Formula; Case; Functional; Remark; Result
SrSnO3 perovskite; (001) film at 0% biaxial strain, space group Pnma; r2SCAN+rVV10; not checked against measurements; "O weight at the valence band maximum (VBM) 0.95; CBM O fraction 0.49; CBM Sn fraction 0.46"
superlattice of alternating rutile TiO2 and GeO2 layers in the (100) orientation; 7 and 1 cation planes in turn, stress-free, space group P2/m; r2SCAN+rVV10; not checked against measurements; "O weight at the valence band maximum (VBM) 0.98; CBM Ti fraction 0.90; CBM O fraction 0.06"
anatase TiO2 with 1 Al for Ti and 1 interstitial H in 8 formula units; lowest arrangement found, stress-free, space group P1; r2SCAN+rVV10; not checked against measurements; "O weight at the valence band maximum (VBM) 0.98; CBM Ti fraction 0.98"
perovskite CaTiO3 with 1 Mg for Ti and 1 O vacancy in 8 formula units; lowest arrangement found, stress-free, space group P1; r2SCAN+rVV10; not checked against measurements; "O weight at the valence band maximum (VBM) 0.93; CBM Ti fraction 0.95"